DFT results

Calculations on the reaction Ru(tmm)(CO)3* + O* → Ru(tmm)(CO)2* + CO2* on Ru(10-11) (tmm: trimethylenemethane) with RPBE//rev-vdW-DF2 (remark: only an estimate, as no saddle converged) yield an activation energy E_a (reference: reactants adsorbed separately) of 1.88 eV. Calculations on the reaction MoO2(acac)2* + O* → MoO2(CH3C(O)CC(CH3)O)(acac)* + OH* on Mo(110) (acac: acetylacetonate) with rev-vdW-DF2 (remark: this method missed its lab check) yield an activation energy E_a (reference: reactants adsorbed separately) of 1.11 eV. Calculations on the reaction Rh(CH2CHCHCH2)(Cp)* + O* → Rh(CH2CHCHCH)(Cp)* + OH* on Rh(111) with r²SCAN+rVV10//rev-vdW-DF2 (remark: the same calculation in rev-vdW-DF2 missed its lab check; the slab's lower magnetic state isn't used) yield an activation energy E_a (reference: reactants adsorbed separately) of 1.62 eV.